Computed values

Calculations on an F atom (bonded to Ti of the surface; accepting an H bond from N; one of 2 alike) of reacted SF6 (split into F4S (with no bond to the surface) and 2 × F (on Ti)) on (111) surface of TiN with a full NH overlayer where the next nitrogen layer would lie (coverage = 1.08/nm2) with r2SCAN ΔSCF on r2SCAN+rVV10 geometries (remark: its lab check passed, but had no case like this; an idealized termination; other products may be lower) yield a BE(F 1s) relative to the Fermi edge with single-line experimental calibration of 684.06 eV. Calculations on an F atom (bonded to Si of the surface; F-surface Si 1.64 Å) of reacted XeF2 (split into Xe (with no bond to the surface) and 2 × F (on Si)) on Si(111), with one Cl on each top Si atom (coverage 0.87 per nm²) with r2SCAN ΔSCF on r2SCAN+rVV10 geometries (remark: its lab check passed, but had no case like this; other products may be lower) yield a F 1s BE (vs. E_vac of the adsorbate-free surface, one-point calibration to experiment) of 691.60 eV. With HSE06 ΔSCF on r2SCAN+rVV10 geometries, we obtain for an F atom (in F4S, which has no bond to the surface; bonded to S; accepting an H bond from O; one of 2 alike) of reacted SF6 (split into F4S (with no bond to the surface) and 2 × F (on Si)) on Si₀.₅Ge₀.₅(100) with all dimers as OH–Si–Ge–H, alternating in orientation along the row (coverage = 0.82/nm2) (remark: its lab check passed, but had no case like this; one random arrangement of the alloy; other products may be lower; less sure, as electrons probably drifted into a level that the hole pulls down) a F 1s BE (vs. E_vac of the adsorbate-free surface, one-point calibration to experiment) of 689.95 eV. With PBEsol ΔSCF on r2SCAN+rVV10 geometries, we obtain for an F atom (in F5Mo; bonded to Mo, and to In of the surface; F-Mo 1.93 Å, F-surface In 2.30 Å; one of 2 alike) of reacted MoF6 (split into F5MoO (with O from the slab, on In) and F (on In)) on bare bixbyite In2O3(111) (coverage 0.56 per nm²) (remark: its lab check passed, but had no case like this; other products may be lower; less sure, as electrons probably drifted into a level that the hole pulls down) a F 1s BE (vs. E_vac of the adsorbate-free surface, one-point calibration to experiment) of 691.03 eV. With RPBE ΔSCF on r2SCAN+rVV10 geometries, we obtain for an F atom (in CF; bonded to C) of reacted CF2 (split into CF (on Si and Ti) and F (on Ti)) on bare C54-phase TiSi₂(001) (coverage = 0.64/nm2) (remark: its lab check passed, but had no case like this; the thin slab distorts; the surface is metastable, as it has a lower form; other products may be lower) a BE(F 1s) relative to the Fermi edge with single-line experimental calibration of 685.43 eV. With r2SCAN ΔSCF on r2SCAN+rVV10 geometries, we obtain for an F atom (bonded to Ge of the surface; F-surface Ge 1.77 Å) of reacted SF4 (split into F2S (on Ge) and 2 × F (on Ge)) on bare Ge(100), with buckled dimers (p(2×2)) (coverage 0.78 per nm²) (remark: its lab check passed, but had no case like this; other products may be lower) a F 1s BE (vs. E_vac of the adsorbate-free surface, one-point calibration to experiment) of 688.50 eV. Calculations on an F atom (bonded to In of the surface; one of 2 alike) of reacted SF6 (split into F3S (with no bond to the surface), 2 × F (on In) and F (on P)) on clean InP(110) surface (coverage = 0.68/nm2) with HSE06 ΔSCF on r2SCAN+rVV10 geometries (remark: its lab check passed, but had no case like this; other products may be lower) yield a F 1s BE (vs. E_vac of the adsorbate-free surface, one-point calibration to experiment) of 688.83 eV. Calculations on an F atom (in F6W; bonded to W, and to 2 Zn of the surface) of reacted WF6 (split into F5W (on O and Zn) and F (on Zn)) on fluorinated ZnO(101̄0) (wurtzite) with F at 11.9 per nm² (coverage = 0.75/nm2) with r2SCAN ΔSCF on r2SCAN+rVV10 geometries (remark: its lab check passed, but had no case like this; the surface is metastable, as it has a lower form; other products may be lower) yield a F 1s BE (vs. E_vac of the adsorbate-free surface, one-point calibration to experiment) of 692.11 eV. Calculations on an F atom (bonded to Xe) of intact adsorbed XeF2 on clean GaN(101̄0) surface (coverage = 1.01/nm2) with PBEsol ΔSCF on r2SCAN+rVV10 geometries (remark: its lab check passed, but had no case like this; at best metastable, as a reacted form is lower; less sure, as electrons probably drifted into a level that the hole pulls down) yield a F 1s BE (vs. E_vac of the adsorbate-free surface, one-point calibration to experiment) of 688.29 eV. Calculations on an added F atom (bonded to 1 Ga at 1.83 Å and 1 Al at 1.96 Å with an angle of 136°; 0.7 Å into the amorphous Al2O3 from the interface at the Ga face (0001) of Al0.25Ga0.75N) at a Ga dangling bond (backed by three N) with added F (charge 0; 0.2 Å into the Al0.25Ga0.75N from the interface at the Ga face (0001) of Al0.25Ga0.75N) in a stack of Al₂O₃/Al₀.₂₅Ga₀.₇₅N(0001) stack with HSE06 ΔSCF (remark: atoms' shifts narrowly missed their lab check; one small model of the interface; the glass has partly ordered) yield a F 1s line position on the binding-energy scale (Al₀.₂₅Ga₀.₇₅N VBM at zero, calibrated to one measured line) of 683.16 eV. With r2SCAN ΔSCF on r2SCAN+rVV10 geometries, we obtain for an F atom (bonded to Cl) of intact adsorbed ClF3 on clean (1̄11) face of HfO₂ in the monoclinic phase (coverage = 0.76/nm2) (remark: its lab check passed, but had no case like this; at best metastable, as a reacted form is lower; less sure, as electrons probably drifted into a level that the hole pulls down) a F 1s BE (vs. E_vac of the adsorbate-free surface, one-point calibration to experiment) of 689.56 eV. Calculations on an F atom (bonded to C; F-C 1.31 Å) of intact adsorbed octafluorocyclobutane on bare β-Si₃N₄ (0001) surface (coverage = 0.67/nm2) with r2SCAN ΔSCF on r2SCAN+rVV10 geometries (remark: its lab check passed, but had no case like this; the surface is metastable, as it has a lower form; at best metastable, as a reacted form is lower) yield a F 1s BE (vs. E_vac of the adsorbate-free surface, one-point calibration to experiment) of 694.73 eV. Calculations on an F atom (in C5HCuF6O2; bonded to C; one of 6 alike) of the adsorbed product of the step O-H* + Cu(hfac)2 → O-Cu(hfac)* + Hhfac on α-cristobalite SiO₂ (101) with silanol number α_OH = 4.9 nm⁻² (single silanols) (coverage = 0.61/nm2) with PBEsol ΔSCF on r2SCAN+rVV10 geometries (remark: its lab check passed, but had no case like this; the product may have lower forms) yield a F 1s BE (vs. E_vac of the adsorbate-free surface, one-point calibration to experiment) of 694.10 eV. Calculations on an F atom (bonded to C, and to Mo of the surface; one of 2 alike) of intact adsorbed CF3 on bare Mo(110) (coverage 0.89 per nm²) with PBEsol ΔSCF on r2SCAN+rVV10 geometries (remark: its lab check passed, but had no case like this) yield a BE(F 1s) relative to the Fermi edge with single-line experimental calibration of 686.34 eV. With PBEsol ΔSCF on r2SCAN+rVV10 geometries, we obtain for an F atom (in F5W; bonded to W; F-W 1.89 Å) of the adsorbed product of the step WF6 → WF5* + F* on clean InAs(110) surface (coverage = 0.64/nm2) (remark: its lab check passed, but had no case like this; the product may have lower forms; less sure, as electrons probably drifted into a level that the hole pulls down) a F 1s BE (vs. E_vac of the adsorbate-free surface, one-point calibration to experiment) of 689.06 eV. With PBEsol ΔSCF on r2SCAN geometries, we obtain for an added F atom (bonded to 5 Ti at 2.18 to 2.41 Å; in the electrode's outer plane) at F on N's site (in the electrode's outer plane) in a stack of monoclinic ZrO₂(010) sandwiched between TiN(001) electrodes with an excess of 5.5 O atoms/nm² (remark: atoms' shifts narrowly missed their lab check; one small model of the interface; the oxide's binding energies are probably too high) a F 1s XPS peak position in binding energy (E_F = 0, calibrated to one measured peak) of 685.53 eV. Calculations on an F atom (bonded to C; one of 2 alike) of intact adsorbed CHF3 on pristine (101) facet of anatase TiO₂ (coverage = 0.86/nm2) with PBEsol ΔSCF on r2SCAN+rVV10 geometries (remark: its lab check passed, but had no case like this) yield a F 1s BE (vs. E_vac of the adsorbate-free surface, one-point calibration to experiment) of 693.62 eV. With HSE06 ΔSCF on r2SCAN+rVV10 geometries, we obtain for an F atom (bonded to W, and to Zr of the surface; one of 3 alike) of intact adsorbed WF6 on clean (1̄11) face of ZrO₂ in the monoclinic phase (coverage = 0.75/nm2) (remark: its lab check passed, but had no case like this; at best metastable, as a reacted form is lower) a F 1s BE (vs. E_vac of the adsorbate-free surface, one-point calibration to experiment) of 690.94 eV. Calculations on an F atom (bonded to Ga of the surface) of reacted SF6 (split into F3S (with no bond to the surface), F (on In), F (on As) and F (on Ga)) on clean In₀.₅Ga₀.₅As(110) surface (coverage = 0.69/nm2) with r2SCAN ΔSCF on r2SCAN+rVV10 geometries (remark: its lab check passed, but had no case like this; the alloy is an ordered stand-in; other products may be lower) yield a F 1s BE (vs. E_vac of the adsorbate-free surface, one-point calibration to experiment) of 688.99 eV. Calculations on an F atom (bonded to 3 W of the surface) of reacted CF2 (split into CF (on W) and F (on W)) on bare W(110) (coverage 0.88 per nm²) with RPBE ΔSCF on r2SCAN+rVV10 geometries (remark: its lab check passed, but had no case like this; other products may be lower) yield a BE(F 1s) relative to the Fermi edge with single-line experimental calibration of 684.84 eV. Calculations on an F atom (bonded to C; one of 2 alike) of intact adsorbed CF2 on Ru(0001)-(1×1)-H with H in all fcc hollows (coverage = 0.99/nm2) with r2SCAN ΔSCF on r2SCAN+rVV10 geometries (remark: its lab check passed, but had no case like this; at best metastable, as a reacted form is lower; a bond of the surface opens) yield a BE(F 1s) relative to the Fermi edge with single-line experimental calibration of 685.75 eV. With HSE06 ΔSCF on r2SCAN+rVV10 geometries, we obtain for an F atom (bonded to Al of the surface; accepting 2 H bonds from O) of reacted HF (split into F (on Al) and H (on O)) on (11̄02) face of alpha-phase Al₂O₃, hydroxylated to 4.1 terminally bound and 4.1 bridge-bonded OH per nm² (coverage = 0.82/nm2) (remark: its lab check passed, but had no case like this; other products may be lower) a F 1s BE (vs. E_vac of the adsorbate-free surface, one-point calibration to experiment) of 689.78 eV. With r2SCAN ΔSCF on HSE06 geometries, we obtain for an added F atom (bonded to 1 Ge at 1.76 Å; 0.2 Å into the amorphous SiO2 from the interface) at a Ge dangling bond (backed by two Si and one Ge) with added F (charge 0; 0.6 Å into the Si0.25Ge0.75 from the interface) in a stack of SiO₂/Si₀.₂₅Ge₀.₇₅(001) stack (unstrained substrate) (remark: atoms' shifts narrowly missed their lab check; one small model of the interface; the alloy is an ordered stand-in) a F 1s line position on the binding-energy scale (Si₀.₂₅Ge₀.₇₅ VBM at zero, calibrated to one measured line) of 684.04 eV. With r2SCAN ΔSCF on HSE06 geometries, we obtain for an added F atom (bonded to 2 Si at 1.69 to 1.84 Å with an angle of 167°; 1.0 Å into the amorphous SiO2 from the interface at the Si face (0001) of 4H-SiC) at an O vacancy with added F (charge +1; 0.9 Å into the amorphous SiO2 from the interface at the Si face (0001) of 4H-SiC) in a stack of 4H-SiC/SiO₂ heterostructure formed on the polar faces (remark: atoms' shifts narrowly missed their lab check; one small model of the interface) a F 1s BE (vs. 4H-SiC VBM, calibrated to one measured line) of 687.96 eV. Calculations on an F atom (bonded to Ti, and to Ir of the surface; F-Ti 2.08 Å, F-surface Ir 2.06 Å) of intact adsorbed TiF4 on O-covered Ir(111) (0.25 ML, fcc sites, 2×2) (coverage = 0.98/nm2) with RPBE ΔSCF on r2SCAN+rVV10 geometries (remark: its lab check passed, but had no case like this; partly dissociated, with a bond stretched by over 18%; a bond of the surface opens) yield a BE(F 1s) relative to the Fermi edge with single-line experimental calibration of 683.16 eV. Calculations on an F atom (bonded to C; one of 6 alike) of intact adsorbed hexafluoroacetylacetone (enol) on uncovered (111) face of platinum (coverage = 0.94/nm2) with PBEsol ΔSCF on r2SCAN+rVV10 geometries (remark: its lab check passed, but had no case like this) yield a BE(F 1s) relative to the Fermi edge with single-line experimental calibration of 686.75 eV. Calculations on an F atom (in ClF, which has no bond to the surface; bonded to Cl) of reacted ClF3 (split into ClF (with no bond to the surface) and 2 × F (on Si)) on fully H-covered 4H-SiC(0001) (one adatom on each surface Si site) (coverage = 1.02/nm2) with PBEsol ΔSCF on r2SCAN+rVV10 geometries (remark: other products may be lower; less sure, as electrons probably drifted into a level that the hole pulls down; a charge-transfer final state, so the main line may lie higher) yield a F 1s BE (vs. E_vac of the adsorbate-free surface, one-point calibration to experiment) of 689.00 eV. Calculations on an added F atom (bonded to 3 In at 2.20 to 2.27 Å; 6.8 Å into the amorphous In3GaZn2O8 from the other interface) at an O vacancy with added 2 F (charge 0; 6.6 Å into the amorphous In3GaZn2O8 from the interface) in a stack of amorphous In₃GaZn₂O₈ capped with amorphous Al₂O₃ with PBEsol ΔSCF on HSE06 geometries (remark: atoms' shifts narrowly missed their lab check; one small model of the interface; includes a wider rearrangement of the stack) yield a F 1s core-level binding energy referenced to the a-In₃GaZn₂O₈ VBM (calibrated against one experimental line) of 683.30 eV.